DFT results

Q: What does r²SCAN give for the cubic SrPtGe (100) surface (space group P213) (terminated by Ge over Sr)?
A: The mean of the two principal surface stresses (tension positive) is 0.8 N/m.

Task: estimate the r²SCAN result for the AuCu3-type YPt3 (110) surface (terminated by half a layer of Pt over YPt).
Answer: mean of the two principal surface stresses (tension positive) 1.3 N/m

Task: estimate the r²SCAN result for the (01-12) surface of Ti3Ru4Zn (space group R-3m) (ending in half a plane of Ti over 2 Ru).
Answer: mean of the two principal surface stresses (tension positive) 1.7 N/m

Q: What does r²SCAN give for the rhombohedral Ca2RhZn3 (10-11) surface (space group R-3m) (terminated by half a layer of Zn over Ca)?
A: The mean of the two principal surface stresses (tension positive) is 1.9 N/m.